V<sub>5</sub>Mn<sub>4</sub>Cu (P4/mmm), P = 9 GPa by DFT (PBEsol) => DOS near E<sub>F</sub> (about ±0.2 eV) 0.552 states/eV per atom